Benchmark for Na4Sn3S8 (C2/c)

### Density
| source | value | notes |
|---|---|---|
| r2SCAN | 3.19 g/cm³ | calculated |
| r²SCAN+rVV10 | 3.26 g/cm³ | calculated |
| measured | 3.23 g/cm³ | monoclinic |